Calculated properties

r²SCAN+rVV10 gives a C atom (bonded to H and 2 C; C-C 1.38 to 1.48 Å) of intact adsorbed MgCp2 on Ir(111) surface with a 1/4 ML (2×2) oxygen overlayer in fcc hollow sites (at a coverage of 0.98/nm²) (remark: partly dissociated, with a bond stretched by over 18%) a d_C-H of 1.08 angstrom and a vertical offset Δz from the highest non-H atom of the pre-adsorption surface of 1.8 angstrom.
r²SCAN+rVV10 gives a C atom (bonded to 3 H and C) of intact adsorbed MeCHO on bare Cu(111) (coverage 1.14 per nm²) a d_C-H of 1.09 angstrom, a C–C bond length of 1.48 angstrom and a vertical offset Δz from the highest non-H atom of the pre-adsorption surface of 4.4 angstrom.
r²SCAN+rVV10 gives a C atom (in C2H5O3Zn; bonded to 2 H, O and C) of the adsorbed product of the step O-ZnEt* + O3 → O-Zn(OOOEt)* (earlier: ZnEt2 binds at O-H and loses Et as C2H6) on hydroxyl-terminated wurtzite ZnO(0001) with bridging OH at a surface density of 5.6 nm⁻² (at a coverage of 0.92/nm²) (remark: the slab has an unscreened polarization field; the product may have lower forms) a d_C-H of 1.09 angstrom, a d_C-O of 1.43 angstrom, a C–C bond length of 1.51 angstrom and a vertical offset Δz from the highest non-H atom of the pre-adsorption surface of 2.9 angstrom.
r²SCAN+rVV10 gives a C atom (bonded to 3 H and C; one of 2 alike) of intact adsorbed acetylacetone (enol) on clean m-HfO2(001) (at a coverage of 0.95/nm²) (remark: the surface is metastable, as it has a lower form; at best metastable, as a reacted form is lower; a bond of the surface opens) a d_C-H of 1.09 angstrom, a C–C bond length of 1.51 angstrom and a vertical offset Δz from the highest non-H atom of the pre-adsorption surface of 2.4 angstrom.
r²SCAN+rVV10 gives a C atom (in CH3O; bonded to 3 H and O) of reacted Hf(OMe)4 (split into C3H9HfO3 (on O and Si) and CH3O (on Si)) on dried amorphous SiO2 surface with strained, exposed Si and a free OH density of 1.4 nm⁻² (at a coverage of 0.69/nm²) (remark: one small patch, and a learned potential made the glass; the surface is metastable, as it has a lower form; other products may be lower) a d_C-H of 1.09 angstrom, a d_C-O of 1.44 angstrom and a vertical offset Δz from the highest non-H atom of the pre-adsorption surface of -1.1 angstrom.
r²SCAN+rVV10 gives a C atom (in C4H10Al; bonded to 2 H, C and Al; one of 2 alike) of reacted AlEt3 (split into C4H10Al (on Si) and C2H5 (on Si)) on bare Si(100) in the p(2×2) buckled-dimer reconstruction (at a coverage of 0.85/nm²) (remark: other products may be lower) a d_C-H of 1.10 angstrom, a C–C bond length of 1.53 angstrom, a d_C-Al of 1.98 angstrom and a vertical offset Δz from the highest non-H atom of the pre-adsorption surface of 3.2 angstrom.
r²SCAN+rVV10 gives a C atom (bonded to 3 H and O) of intact adsorbed SiMe3(OMe) on bare (100) face of TiN (at a coverage of 0.86/nm²) a d_C-H of 1.09 angstrom, a d_C-O of 1.44 angstrom and a vertical offset Δz from the highest non-H atom of the pre-adsorption surface of 2.8 angstrom.
r²SCAN+rVV10 gives a C atom (in C2H5S; bonded to 3 H and C) of reacted EtSH (split into C2H5S (on Ta) and H (on Ta)) on pristine Ta(110) (at a coverage of 0.81/nm²) (remark: other products may be lower) a d_C-H of 1.09 angstrom, a C–C bond length of 1.51 angstrom and a vertical offset Δz from the highest non-H atom of the pre-adsorption surface of 4.0 angstrom.
r²SCAN+rVV10 predicts that a C atom (bonded to H, 2 C and Mo, and to 2 Mo of the surface) of intact adsorbed Mo(C6H6)2 on bare Mo(110) (coverage 0.89 per nm²) (remark: partly dissociated, with a bond stretched by over 18%; at best metastable, as a reacted form is lower) has a d_C-H of 1.24 angstrom, a d_min(C–C) of 1.46 angstrom, a d_max(C–C) of 1.48 angstrom, a d_C-Mo of 2.57 angstrom, a distance from C to the nearest surface Mo atom of 2.21 angstrom and a longest C–Mo(surf) bond length of 2.55 angstrom.
r²SCAN+rVV10 gives a C atom (bonded to 3 H and Pt; one of 3 alike) of gaseous trimethyl(methylcyclopentadienyl)platinum (Pt(MeCp)Me3) (one molecule in free space) a d_C-H of 1.09 angstrom and a d_C-Pt of 2.06 angstrom.
r²SCAN+rVV10 predicts that a C atom (bonded to H and 2 C, and to Si of the surface; one of 2 alike) of intact adsorbed CpH on Si-terminated bare CoSi2(111) surface (outermost trilayer Si-Co-Si) (at a coverage of 0.91/nm²) has a d_C-H of 1.09 angstrom, a d_min(C–C) of 1.50 angstrom, a d_max(C–C) of 1.55 angstrom, a C(adsorbate)-Si(surface) bond distance of 1.94 angstrom and a vertical offset Δz from the highest non-H atom of the pre-adsorption surface of 1.9 angstrom.
r²SCAN+rVV10 gives a C atom (bonded to 3 H and O; one of 3 alike) of gaseous trimethoxy(phenyl)silane (SiPh(OMe)3) (one molecule in free space) a d_C-H of 1.09 angstrom and a d_C-O of 1.42 angstrom.
r²SCAN+rVV10 predicts that a C atom (in C3H7Si; bonded to 2 H and 2 C) of reacted Si(nPr)Cl3 (split into C3H7Si (on W) and 3 × Cl (on W)) on pristine W(110) (at a coverage of 0.88/nm²) (remark: other products may be lower) has a d_C-H of 1.10 angstrom, a d_min(C–C) of 1.52 angstrom, a d_max(C–C) of 1.53 angstrom and a vertical offset Δz from the highest non-H atom of the pre-adsorption surface of 4.3 angstrom.
r²SCAN+rVV10 predicts that a C atom (bonded to 2 H, O and C; one of 3 alike) of gaseous triethoxyborane (B(OEt)3) (one molecule in free space) has a d_C-H of 1.09 angstrom, a d_C-O of 1.43 angstrom and a C–C bond length of 1.51 angstrom.
r²SCAN+rVV10 predicts that a C atom (in C4H10AlO; bonded to 3 H and Al) of reacted AlMe2(OiPr) (split into C4H10AlO (on Al and Ru) and CH3 (on Ru)) on bare (110) face of RuAl (at a coverage of 1.00/nm²) (remark: other products may be lower) has a d_C-H of 1.09 angstrom, a d_C-Al of 1.96 angstrom and a vertical offset Δz from the highest non-H atom of the pre-adsorption surface of 3.8 angstrom.
r²SCAN+rVV10 predicts that a C atom (bonded to H, 2 C and Hf; one of 5 alike) of gaseous (cyclopentadienyl)tris(dimethylamido)hafnium (HfCp(NMe2)3) (isolated molecule) has a d_C-H of 1.08 angstrom, a C–C bond length of 1.41 angstrom and a d_C-Hf of 2.54 angstrom.
r²SCAN+rVV10 predicts that a C atom (in C5H7O2; bonded to H and 2 C) of reacted acetylacetone (enol) (split into C5H7O2 (on Ga) and H (on O)) on clean β-Ga2O3(010) surface (at a coverage of 0.73/nm²) (remark: the surface is metastable, as it has a lower form; other products may be lower) has a d_C-H of 1.08 angstrom, a C–C bond length of 1.39 angstrom and a vertical offset Δz from the highest non-H atom of the pre-adsorption surface of 3.2 angstrom.
r²SCAN+rVV10 predicts that a C atom (bonded to H, O and 2 C; one of 4 alike) of gaseous tetraisopropoxotitanium (Ti(OiPr)4) (one molecule in free space) has a d_C-H of 1.10 angstrom, a d_C-O of 1.41 angstrom and a C–C bond length of 1.52 angstrom.
r²SCAN+rVV10 gives a C atom (bonded to H and 2 C; one of 5 alike) of intact adsorbed MgCp2 on hydroxyl-terminated α-Al2O3(0001) at a bridging OH coverage of 15.3 nm⁻² (at a coverage of 0.73/nm²) (remark: partly dissociated, with a bond stretched by over 18%) a d_C-H of 1.08 angstrom, a d_min(C–C) of 1.39 angstrom, a d_max(C–C) of 1.43 angstrom and a vertical offset Δz from the highest non-H atom of the pre-adsorption surface of 2.8 angstrom.
r²SCAN+rVV10 gives a C atom (in C6H5S; bonded to H and 2 C, and to O of the surface) of reacted PhSH (split into C6H5S (on O and Ru) and H (on Ru)) on Ru(0001) surface with a 1/4 ML p(2×2) oxygen adlayer in hcp hollow sites (at a coverage of 0.99/nm²) (remark: other products may be lower) a d_C-H of 1.11 angstrom, a d_min(C–C) of 1.52 angstrom, a d_max(C–C) of 1.54 angstrom, a C(adsorbate)-O(surface) bond distance of 1.39 angstrom and a vertical offset Δz from the highest non-H atom of the pre-adsorption surface of 1.4 angstrom.
r²SCAN+rVV10 predicts that a C atom (in C3H9Si; bonded to 3 H and Si; one of 3 alike) of reacted SiMe3Cl (split into C3H9Si (on Ge) and Cl (on Si)) on (100)-oriented Si0.5Ge0.5 with a bare surface (tilted dimers, p(2×2) superstructure) (at a coverage of 0.82/nm²) (remark: one random arrangement of the alloy; other products may be lower) has a d_C-H of 1.09 angstrom, a d_C-Si of 1.87 angstrom and a vertical offset Δz from the highest non-H atom of the pre-adsorption surface of 2.7 angstrom.
r²SCAN+rVV10 predicts that a C atom (bonded to H and 2 N) of gaseous imidazole (isolated molecule) has a d_C-H of 1.08 angstrom, a C-N bond length (min) of 1.31 angstrom and a distance from C to its farthest bonded N neighbor of 1.36 angstrom.
r²SCAN+rVV10 gives a C atom (bonded to 3 H and C) of intact adsorbed EtOH on bare GaAs(110) (coverage 0.74 per nm²) a d_C-H of 1.09 angstrom, a C–C bond length of 1.51 angstrom and a vertical offset Δz from the highest non-H atom of the pre-adsorption surface of 3.3 angstrom.
r²SCAN+rVV10 predicts that a C atom (in CH3; bonded to 3 H, and to Si of the surface; one of 3 alike) of reacted AlMe3 (split into Al (on N) and 3 × CH3 (on Si)) on clean β-Si3N4(0001) surface (at a coverage of 0.67/nm²) (remark: the surface is metastable, as it has a lower form; other products may be lower) has a d_C-H of 1.09 angstrom, a C(adsorbate)-Si(surface) bond distance of 1.87 angstrom and a vertical offset Δz from the highest non-H atom of the pre-adsorption surface of 1.4 angstrom.
r²SCAN+rVV10 predicts that a C atom (in C2H5O; bonded to 2 H, O and C) of reacted EtOH (split into C2H5O (on Al) and H (on N)) on bare AlN(10-10) (coverage 1.08 per nm²) (remark: other products may be lower) has a d_C-H of 1.10 angstrom, a d_C-O of 1.40 angstrom, a C–C bond length of 1.53 angstrom and a vertical offset Δz from the highest non-H atom of the pre-adsorption surface of 2.6 angstrom.
r²SCAN+rVV10 predicts that a C atom (bonded to H and 2 C; one of 5 alike) of intact adsorbed aniline on amorphous InGaZnO4 with 6.9 OH per nm² (coverage 0.86 per nm²) (remark: one small patch, and a learned potential made the glass; the surface is metastable, as it has a lower form) has a d_C-H of 1.08 angstrom, a C–C bond length of 1.39 angstrom and a vertical offset Δz from the highest non-H atom of the pre-adsorption surface of 2.8 angstrom.
r²SCAN+rVV10 predicts that a C atom (bonded to 3 H and C; the lower in binding energy of 2 such; one of 4 alike) of gaseous tris(isopropylcyclopentadienyl)lanthanum (La(iPrCp)3) (one molecule in free space) has a d_C-H of 1.09 angstrom and a C–C bond length of 1.53 angstrom.